HfZr4Co5 [P4/mmm], Y dopant on a Zr site (site 1 of 2), sublattice concentration 1/16 / DFT-PBEsol / lattice constant a: 3.150 Å / lattice constant c: 15.68 Å / mean distance from the doped site to its 8 nearest neighbours: 2.822 Å / change in volume per atom: 0.768 %
HfTi3Cr3N7 [I4mm], O dopant on a N site (site 6 of 7), 14.3% O-doped / DFT-r2SCAN (remark: not the ground state) / lattice constant a: 3.037 Å / lattice constant c: 29.70 Å / mean distance from the doped site to its 6 nearest neighbours: 2.175 Å / change in volume per atom: 1.073 %
Fr4RbBr5 [Immm] / DFT-HSE06 / lattice constant a: 5.216 Å / lattice constant b: 7.420 Å / lattice constant c: 26.20 Å / density: 4.510 g/cm³ / mean distance to the nearest neighbour: 3.655 Å / shortest distance between two atoms: 3.552 Å
Sr3AlO4H [I4/mcm], S dopant on an O site, sublattice concentration 1/16 / DFT-r2SCAN / lattice constant a: 6.861 Å / lattice constant c: 11.27 Å / mean distance from the doped site to its nearest neighbour: 2.194 Å / change in volume per atom: 4.623 %
MgZn2WO6 [R3], Al dopant on a Zn site (3-fold site), sublattice concentration 1/8 / DFT-r2SCAN / lattice constant a: 5.137 Å / lattice constant c: 13.86 Å / mean distance from the doped site to its 3 nearest neighbours: 1.865 Å / change in volume per atom: -0.817 %
Ta2O5 [Pmmn], As substituting for O (site 1 of 3), 5% As / DFT-r2SCAN / lattice constant a: 3.819 Å / lattice constant b: 13.67 Å / lattice constant c: 3.871 Å / mean distance from the doped site to its 2 nearest neighbours: 2.409 Å / change in volume per atom: 4.513 %
Mg2SiO4 [Fd-3m], Sc substituting for Mg, 1 in 8 / DFT-r2SCAN / lattice constant a: 8.143 Å / mean distance from the doped site to its 6 nearest neighbours: 2.153 Å / change in volume per atom: 3.067 %
CsCl-type FeSi, Sn dopant on a Fe site, sublattice concentration 1/16 / DFT-r2SCAN / lattice constant a: 2.776 Å / mean distance from the doped site to its 8 nearest neighbours: 2.589 Å / change in volume per atom: 5.477 %
Rb2MgCdF6 [Fm-3m] / DFT-r2SCAN / lattice constant a: 8.448 Å
Ru2Ni5Ge2Si2 [P3m1], Co dopant on a Ni site (next to 1 Ge, 3 Ni, 6 Ru and 4 Si), sublattice concentration 1/15 / DFT-r2SCAN / lattice constant a: 3.946 Å / lattice constant c: 10.08 Å / mean distance from the doped site to its 14 nearest neighbours: 2.636 Å / change in volume per atom: -0.083 %
Zr2TiCN2 [P3m1], Mo substituting for Zr (next to 3 C and 3 N), 12.5% Mo / DFT-r2SCAN / lattice constant a: 3.189 Å / lattice constant c: 7.746 Å / mean distance from the doped site to its 6 nearest neighbours: 2.293 Å / change in volume per atom: -1.568 %
AlB3N4 [R3m] / DFT-r2SCAN / lattice constant a: 2.702 Å / lattice constant c: 26.58 Å
Au2Ag [Fddd], In dopant on an Ag site, sublattice concentration 1/8 / DFT-r2SCAN / lattice constant a: 5.835 Å / lattice constant b: 5.832 Å / lattice constant c: 24.77 Å / mean distance from the doped site to its 12 nearest neighbours: 2.931 Å / change in volume per atom: 0.660 %
Hf3C2N [C2/m] / DFT-r2SCAN / lattice constant a: 5.633 Å / lattice constant b: 3.251 Å / lattice constant c: 7.963 Å / density: 13.06 g/cm³ / mean distance to the nearest neighbour: 2.277 Å / mean distance from Hf to its 6 nearest neighbours: 2.299 Å
AgHg2InS4 [I-42m] / DFT-r2SCAN / lattice constant a: 5.913 Å / lattice constant c: 11.59 Å
Zn3SSe2 [Cc] / DFT-HSE06 / lattice constant a: 6.868 Å / lattice constant b: 11.90 Å / lattice constant c: 6.865 Å / density: 4.849 g/cm³ / mean distance to the nearest neighbour: 2.392 Å / β of the conventional cell: 109.4 °
Pt6NbAl8 [P-31m], distant dopant pair / DFT-r2SCAN / lattice constant a: 7.418 Å / lattice constant c: 10.35 Å / shortest distance between the two Nb atoms: 5.175 Å
Zn5SSe2Te2 [I-4m2] / DFT-r2SCAN / lattice constant a: 4.111 Å / lattice constant c: 28.71 Å
TiS2I2 [C2/m] / r2SCAN+D3(BJ) / lattice constant a: 7.105 Å / lattice constant b: 11.81 Å / lattice constant c: 7.344 Å
HfTiS3Se [Pm] / r2SCAN+D3(BJ) / lattice constant a: 5.877 Å / lattice constant b: 3.549 Å / lattice constant c: 6.144 Å / density: 5.202 g/cm³ / mean distance to the nearest neighbour: 2.474 Å / mean distance from Ti to its 6 nearest neighbours: 2.466 Å
SnGe [P3m1] / DFT-PBEsol / lattice constant a: 4.315 Å / lattice constant c: 21.35 Å
Y2Sc3InN6 [Pm], Hf dopant on a Sc site (site 1 of 3), sublattice concentration 1/6 / DFT-r2SCAN / lattice constant a: 4.686 Å / lattice constant b: 4.689 Å / lattice constant c: 7.337 Å / mean distance from the doped site to its 6 nearest neighbours: 2.274 Å / change in volume per atom: -0.148 %
Nb2C [P-3m1], Fe dopant on a Nb site, sublattice concentration 1/18 / DFT-r2SCAN / lattice constant a: 3.115 Å / lattice constant c: 4.948 Å / mean distance from the doped site to its 3 nearest neighbours: 2.025 Å / change in volume per atom: -1.816 %
Cd5ZnS5Se [Cm], As dopant on a S site (site 1 of 5), 6.67% As-doped / DFT-r2SCAN / lattice constant a: 15.38 Å / lattice constant b: 4.101 Å / lattice constant c: 9.890 Å / mean distance from the doped site to its 4 nearest neighbours: 2.553 Å / change in volume per atom: 0.691 %